Computed values

At the DFT-PBEsol level, body-centered cubic lithium shows a phonon-limited resistivity at 300 K of 11.0 μΩ cm. In experiments on it, the resistivity is 9.35 μΩ cm (bcc, 295 K).